{"formula": "bare Ru(0001)", "case": "reaction HfCl4 → HfCl3* + Cl* at a full inhibitor layer of acetylacetone (enol) (bound by Hacac → C5H7O2* + ½ H2; 2.5 per nm²), less one molecule per cell,, 1.57 nm² cell", "xc": "rev-vdW-DF2//r²SCAN+rVV10", "remark": "not checked against measurements", "apparent activation energy relative to the separated reactants [eV]": -1.40, "ΔETS = ETS(with inhibitor) − ETS(without inhibitor), best site on each surface [eV]": 0.92, "energy change of reaction from isolated reactants to adsorbed products [eV]": -2.01}
{"formula": "aqueous cleavage of the P-O bond of PO(OH)2-OPO(OH)2 (a cluster model of phosphosilicate glass) by F⁻", "case": "microsolvated by 3 extra waters, 1 mol/L etchant, associative route", "xc": "LC-ωPBE-D3(BJ)/SMD//B3LYP-D4", "remark": "this method missed its lab check", "largest free energy barrier at 25 °C measured from the reactants or any preceding minimum [kJ/mol]": 83.8, "lg(k/s⁻¹) per bond from Eyring theory at 25 °C and c(etchant) = 1 mol/L": -1.9}
{"formula": "pristine p(2×2)-reconstructed Si(100) with buckled dimers", "case": "N atom (in C9H24HfN3; bonded to 2 C and Hf, and to Si of the surface) of the adsorbed product of the step Hf(NEtMe)4 → Hf(NEtMe)3* + NEtMe*, areal coverage of 0.85 per square nanometer", "xc": "r²SCAN on r²SCAN+rVV10 geometries", "remark": "the product may have lower forms", "N Bader charge (ground state) [e]": -1.53, "Bader charge on core-ionised N, counting the hole's positive charge [e]": -1.34, "adsorbate's uptake of Bader electrons in response to core ionisation (overstates the charge transfer)": 0.27}
{"formula": "amorphous In-Zn-O with In:Zn = 5:1", "case": "In atom (bonded to 6 O; 2.69 Å from the defect) at an O vacancy holding one H (charge +1; as H on metal; the missing O was bonded to 4 In; nearest metals In at 2.2 Å, In at 2.3 Å, In at 2.5 Å, In at 2.7 Å and Zn at 2.9 Å)", "xc": "r2SCAN", "remark": "not checked against measurements; a learned potential made the glass; without the cell's charged background, about 0.2 eV higher per unit of positive charge; with the core hole its sign may differ", "ΔEB(In 1s, initial state) with respect to the pristine-film In average [eV]": 0.38, "initial-state chemical shift of the In 1s XPS binding energy from the same atom's defect-free value [eV]": -0.20}
{"formula": "the gas-phase reaction ScCl3(NH3) → ScCl3 + NH3", "xc": "ωB97M(2)//PBE0-D3(BJ)", "remark": "not checked against measurements", "bond dissociation energy at 298 K (as an enthalpy) [kJ/mol]": 155.8}
{"formula": "beta-brass (CuZn)", "xc": "PBEsol + Boltzmann transport with electron-phonon scattering", "remark": "the same calculation in r2SCAN missed its lab check on Hall coefficients for a constant mean free path", "295 K ordinary Hall coeff. (low field, − for electrons, + for holes) [×10⁻¹⁰ m³/C]": 0.095, "295 K carrier Hall mobility (phonon scattering only) [cm² V⁻¹ s⁻¹]": 2.3}
{"formula": "diamond-cubic Ge", "sg": "Fd-3m", "case": "N on Ge's site next to a vacancy of Ge, net spin 1 μB at charge 0 and 0 μB at charge -1", "xc": "HSE06", "remark": "the spin is unsure; depends on the cell's size", "charge-state transition level (-/0) referenced to the VBM [eV]": 0.16, "charge-state transition level (-/0) under the CBM [eV]": 0.63}
{"formula": "gaseous Ru(O2CH)2", "case": "name: bis(formato)ruthenium", "xc": "B2GP-PLYP-D3(BJ)//ωB97X-D3(BJ)", "remark": "not checked against measurements; a ground state's spin is unsure", "adiabatic electron affinity [eV]": 1.47, "vertical detachment energy of the anion [eV]": 1.56}